When TiIr2 (#12) is calculated with DFT-r2SCAN, the average volume per atom is 14.5 A^3/atom.

We ran DFT-HSE06 on SnSiO4 (#88) and found that its computed VBM–CBM gap is 3.93 eV.